First-principles data

r²SCAN+rVV10 gives tetragonal ZrO$_2$ (P42/nmc) (clamped to the polar phase's (111) plane at -3% biaxial strain, in its own lowest orientation) (remark: the tetragonal cell is distorted, and is tetragonal only on average) an average Born effective charge of Zr of 5.23 e and an average Born effective charge of O of -2.61 e.
r²SCAN+rVV10 predicts that polar orthorhombic (Pca21) HfO$_2$ with 75% Zr on the cation sites, the dopants filling adjacent cation planes in turn, normal to the a axis (stress-free, Zr24Hf8O64 cell) has an average Born effective charge of Zr of 5.35 e, an average Born effective charge of Hf of 5.28 e and an average Born effective charge of O of -2.67 e.